Simulation summary

| formula | space group | case | functional | remark | result |
|---|---|---|---|---|---|
| iridium interstitial in amorphous Y2O3 | - | q = +2 e, Fermi level in mid-gap, arithmetic mean over the global-minimum sites of the cells | r2SCAN+rVV10 on r2SCAN geometries | not checked against measurements; a learned potential made the glass; the glass settled further in some cells | solution energy relative to bulk Ir 1.86 eV; solution energy (atomic Ir reference) -5.71 eV |
| reaction H2* + Cl* → HCl* + H* on Ru/Si-terminated CsCl-type RuSi(110) precovered with 8.2 Cl per nm² | - | lateral cell area: 0.97 nm² | rev-vdW-DF2 | the layer has a lower arrangement that the search missed; the surface itself rearranges; the layer rearranges into a higher form than its reference, and a lower one may exist; the search may have missed a lower arrangement of the layer | TS bond distance of the cleaving H–H bond 1.12 angstrom; r(H···Cl) of the newly forming bond in the transition structure 1.50 angstrom; transition-state imaginary-mode wavenumber with immobile slab atoms, sign dropped 581 cm^-1; q_ads(TS), net Bader charge -0.28 e; ZPE correction to Ea,fwd -0.10 eV |
| metathesis reaction B(CH2CH3)(CH3)2 + Zn(C2H5)2 → B(CH2CH3)2(CH3) + Zn(C2H5)(CH3) in the gas phase | - | - | transition-state theory with Eckart tunneling on PBE0-D3(BJ)//ωB97X-D3(BJ) | not checked against measurements | log₁₀[k∞(100 °C)/(cm³ molec⁻¹ s⁻¹)] -18.8; log₁₀[k∞(200 °C)/(cm³ molec⁻¹ s⁻¹)] -18.4; log₁₀[k∞(300 °C)/(cm³ molec⁻¹ s⁻¹)] -18.0; log₁₀[k∞(400 °C)/(cm³ molec⁻¹ s⁻¹)] -17.8 |
| WOCl4* → WCl4* + O* on Si-terminated tetragonal WSi2(112) with 12.1 O/nm² preadsorbed | - | lateral cell area: 1.24 nm² | r2SCAN+rVV10//rev-vdW-DF2 | the same calculation in rev-vdW-DF2 missed its lab check on clean surfaces' barriers; the barrier may be far too high, as the path may not begin at the reactant's lowest pose; the surface itself rearranges; the layer rearranges into a higher form than its reference, and a lower one may exist; may include a further rebuilding of the surface; it binds differently on the clean surface | transition-state destabilization relative to the clean surface, both energies referenced to the gas (positive = less stable) 1.67 eV |
| interstitial H atom near the interface of SiO2 with GaN(1-100) | - | 5.3 Å from interface 1 on the GaN side, binds 1 N when charged +1 and 3 Ga when charged -1 | TASK | one site in one model; its depth differs with its charge; the same calculation in HSE06 missed its lab check | +1/-1 CTL relative to the GaN VBM 2.34 eV |
| uncovered (110) face of tungsten | - | band of the Mo-C stretch of C bonded to Mo and O (mixed with the skeletal bend at C bonded to Mo and O; 2 modes per cell) at the reacting site after the step Mo(CO)6 → Mo(CO)5* + CO*, A_cell = 1.1 nm² | r2SCAN+rVV10 | such values missed their lab check in r2SCAN+rVV10; the product may have lower forms | lower end of the band's harmonic frequency range 413 cm^-1; ω_harm (highest mode of the band) 440 cm^-1 |
| carbon | No. 227 | V_{C}–Al_{C} complex, charge 0, spin 1/2, about Cs symmetry, nucleus: C with 3 C at 1.50 to 1.52 Å and 1 Al at 2.02 Å, 3.0 Å from the atom with the most spin, mean of 2 alike | r2SCAN on HSE06 geometries | - | ∫(ρ↑ − ρ↓) dV over the atom's Voronoi cell 0.019 electrons |
| interstitial B at the Σ5 (210)[001] symmetric tilt grain boundary in fcc Cu | - | one B atom per 0.14 nm² of boundary, pulled along its normal at 0 K with the lateral lattice held, 30-site bicrystal 3.6 Å across at its narrowest with boundaries 12 Å apart, strain counted from the clean bicrystal's length | DFT-r2SCAN | not fully relaxed | distance from the center of the largest void to the nearest nucleus at 27% strain 2.7 angstrom; maximum relative lateral slip of neighbor atoms at 27% strain 1.4 angstrom |
| the gas-phase oxidative addition CuCl + HBr → CuHBrCl | - | - | ωB97X-D3(BJ) | a species has a lower, rearranged form; a species is a high-lying triplet, not what would really form | Hirshfeld (stockholder) charge of copper in the product 0.44 e |
| ordered Ga0.125Al0.875N | No. 8 | Ce_{Ga}, atomically ordered alloy | G0W0@r2SCAN + r2SCAN relaxation energies | less sure for a partly filled d or f shell; the host's gap may be too narrow; a doubtful quasiparticle; not converged with the cell's size; not checked against measurements | charge-state transition level (+/0) referenced to the VBM 2.86 eV |
| an N dangling bond (backed by three Ga) near the interface of HfO2 on GaN(0001) | - | 1.2 Å into the GaN from interface 2, the N face, (000-1), of GaN against HfO2, total charge 0, reaction: N• + H2 → N-H + H | r2SCAN+rVV10 | one path at one site in one model; the released atom ends up bonded, not free; not checked against measurements | ΔE‡ (forward) 0.24 eV |
| rutile GeO2 | P42/mnm | Al on Ge's site next to Ga on Ge's site, charge 0, spin 1, about Cs symmetry, nucleus: O with 3 Ge at 1.89 to 1.90 Å, 4.91 Å from the atom with the most spin, mean of 2 alike | DFT-HSE06 | - | a_iso(¹⁷O) -2.07 MHz; anisotropic ¹⁷O hyperfine coupling constant b (A∥ = a + 2b) -2.85 MHz; eQV_zz/h at the ¹⁷O nucleus 7.72 MHz; nuclear quadrupole coupling asymmetry η 0.17; ∫(ρ↑ − ρ↓) dV over the atom's Voronoi cell 0.029 electrons; s-orbital spin population in the atom's PAW sphere 0.001 electrons |
| α-cristobalite SiO2(101) with 4.9 single silanols per nm² | - | reaction Zn-O-H* + GaMe3 → Zn-O-GaMe2* + CH4 (next cycle's ligand exchange; following O-H* + ZnMe2 → O-ZnMe* + CH4 and then O-ZnMe* + H2O → O-Zn(OH)* + CH4; the grafted Zn is bonded to one O and one OH of the surface), 1.63 nm² cell | HSE06-D3(BJ)//r2SCAN+rVV10 | r2SCAN+rVV10 missed its lab check on barriers; a higher saddle may lie on the way; a lower path may exist | reaction barrier with respect to the adsorbed initial state 1.17 eV; energy of the activated complex with the isolated reactants taken as zero 0.07 eV; back-reaction barrier from the surface-bound products 1.41 eV |
| o-hafnium(IV) oxide | No. 29 | Zr_{Hf}–Ti_{Hf} complex, charge -2, spin 1, about C1 symmetry, nucleus: O with 3 Hf at 2.11 to 2.17 Å and 1 Ti at 2.19 Å, 2.19 Å from the atom with the most spin | DFT-HSE06 | the electron may be partly the host's own | atomic p spin population ρp (PAW sphere) 0.002 electrons |
| amorphous In-Ga oxide (In:Ga = 1:5) | - | Ga atom (bonded to 5 O at 1.82 to 2.17 Å), defect-free, quenched sample 7 | HSE06 on r2SCAN geometries | such values missed their lab check; a learned potential made the glass | ⁷¹Ga QCC (C_Q) 13.2 MHz |
| monoclinic (P21/c) ZrO2 with Sr on 6.25% of the cation sites and Mo on 6.25% of the cation sites | - | stress-free, one quasi-random Zr28Sr2Mo2O64 cell | r2SCAN+rVV10 | not checked against measurements | relative energy with respect to the ferroelectric Pca2_1 phase -12.9 meV per formula unit |
| Si(100)-(2×1), with one Br on each dimer atom, after replacing 3.4 Br per nm² by F | - | reaction Br(surface) + HF(g) → F(surface) + HBr(g), 1.18 nm² cell | rev-vdW-DF2//r2SCAN+rVV10 | r2SCAN+rVV10 missed its lab check on metals | average ΔE of reaction over the coverage range from zero to the present coverage -0.12 eV; average reaction energy from 1.7 per nm² to this coverage -0.10 eV |
| W substituting for Ir at the coincidence interface of IrAl(110) with O-terminated α-quartz SiO2(0001) | - | one solute atom per 1.27 nm², matched at 10:6 surface cells, rotated by 0°, SiO2 strained by 1.4% and -0.6% | DFT-r2SCAN | not checked against measurements; an idealized interface, with no sites tried inside the SiO2; the partner has distorted; the host has moments that may be an artifact | E_seg at the most stable segregation site, relative to a substitutional site in bulk IrAl (negative if bound) -3.13 eV |
| gaseous ZrCp(OH)3 | - | name: (cyclopentadienyl)trihydroxozirconium | G0W0@ωB97X-D3(BJ)//ωB97X-D3(BJ) | not checked against measurements | negative of the energy of occupied level 1 relative to vacuum, counted from the highest, degenerate levels grouped 9.1 eV; negative of the energy of occupied level 2 relative to vacuum, counted from the highest, degenerate levels grouped 10.7 eV; negative of the energy of occupied level 3 relative to vacuum, counted from the highest, degenerate levels grouped 10.9 eV; negative of the energy of occupied level 4 relative to vacuum, counted from the highest, degenerate levels grouped 11.8 eV; negative of the energy of occupied level 5 relative to vacuum, counted from the highest, degenerate levels grouped 11.9 eV; negative of the energy of occupied level 6 relative to vacuum, counted from the highest, degenerate levels grouped 13.4 eV |
| Al2SbAs | P-4m2 | Ti on Al's site, an ordered alloy | r2SCAN+rVV10 with HSE06 band edges | such peaks were too low in GaN; this method missed its lab check on levels | photoluminescence peak energy for radiative recombination of a conduction-band electron with the defect in charge state +1 0.61 eV |
| polar orthorhombic (Pca21) ZrO2 with Se on 1.56% of the anion sites | - | stress-free, Zr32O63Se cell, uniform polarization reversal with oxygen crossing the cation planes, through Pbcm | HSE06 on r2SCAN+rVV10 geometries | - | computed band-gap energy (at the transition state) 4.15 eV |
| one Zr atom filling a single Pt vacancy 4.0 Å beneath the Si-terminated (011) facet of PtSi | - | axis convention b < a < c | rev-vdW-DF2 | - | signed vertical distance of Zr above the clean slab's top atoms -3.54 angstrom; Zr off-centering distance 0.49 angstrom; nearest-neighbor Zr–Si distance 2.59 angstrom; nearest-neighbor Zr–Pt distance 2.83 angstrom; Bader charge of the zirconium atom 1.40 e; maximum host-atom displacement 0.37 angstrom |
| β-Si3N4 (0001) surface without adsorbates | - | Si atom (in H6NSi3; bonded to 2 H and N, and to N of the surface; Si-N 1.76 Å, Si-surface N 1.78 Å; one of 2 alike) of reacted trisilylamine (split into H6NSi3 (on N and Si) and 3 × H (on Si)), 0.67 nm⁻² coverage | HSE06 ΔSCF on r2SCAN+rVV10 geometries | not checked against measurements; the surface is metastable, as it has a lower form; other products may be lower | Si 2p3/2 XPS chemical shift vs. the Si atom bonded to 3 H and N in the free SiH3(NSi2H6) molecule 0.34 eV |
| Si3≡Si• dangling bond near the HfO2/Si(001) interface | - | 0.6 Å into the Si from interface 1, the upper (001) face of Si against HfO2, total charge -1, reaction: Si-H + H in a bond of the channel → bare Si + H2 | r2SCAN + harmonic transition-state theory | one path at one site in one model; only H's modes are counted; no tunnelling; the same calculation in HSE06 missed its lab check | KIE (kH/kD) of the forward reaction at 125 °C 3.0; KIE (kH/kD) of the forward reaction at 400 °C 2.0 |